{"compound": "melt-quenched amorphous Zr₅₂B₂₇Ti₂₁", "method": "DFT (r2SCAN)", "remark": "a learned potential made the glass; the density missed its lab check", "mean coordination by solid-angle shells": 11.547, "mean bond length by solid-angle shells [Å]": 2.882}
{"compound": "melt-quenched amorphous Co₃₉B₂₃Fe₂₁Zr₁₇", "method": "DFT (r2SCAN)", "remark": "a learned potential made the glass; the density missed its lab check", "mean coordination by solid-angle shells": 11.720, "mean bond length by solid-angle shells [Å]": 2.532}
{"compound": "amorphous Zr30Ta28Ca27Ti15", "method": "DFT (r2SCAN)", "remark": "a learned potential made the glass; the density missed its lab check", "mean coordination by solid-angle shells": 12.150, "mean bond length by solid-angle shells [Å]": 3.267}
{"compound": "melt-quenched amorphous Fe₅₅B₃₀Ta₁₅", "method": "DFT (r2SCAN)", "remark": "a learned potential made the glass; the density missed its lab check", "mean coordination by solid-angle shells": 11.960, "mean bond length by solid-angle shells [Å]": 2.479}
{"compound": "amorphous Fe81Si7B6Ta6", "method": "DFT (r2SCAN)", "remark": "a learned potential made the glass; the density missed its lab check", "mean coordination by solid-angle shells": 12.400, "mean bond length by solid-angle shells [Å]": 2.577}
{"compound": "melt-quenched amorphous Fe₆₁P₂₃Ti₉B₇", "method": "DFT (r2SCAN)", "remark": "a learned potential made the glass; the density missed its lab check", "mean coordination by solid-angle shells": 11.655, "mean bond length by solid-angle shells [Å]": 2.539}
{"compound": "melt-quenched amorphous Fe₇₁Zr₁₅Co₁₄", "method": "DFT (r2SCAN)", "remark": "a learned potential made the glass; the density missed its lab check", "mean coordination by solid-angle shells": 12.480, "mean bond length by solid-angle shells [Å]": 2.668}
{"compound": "amorphous Ti28W28Co27N17", "method": "DFT (r2SCAN)", "remark": "a learned potential made the glass; the density missed its lab check", "mean coordination by solid-angle shells": 11.350, "mean bond length by solid-angle shells [Å]": 2.642}
{"compound": "melt-quenched amorphous Ni₇₅Y₁₇Fe₈", "method": "DFT (r2SCAN)", "remark": "a learned potential made the glass; the density missed its lab check", "mean coordination by solid-angle shells": 12.050, "mean bond length by solid-angle shells [Å]": 2.661}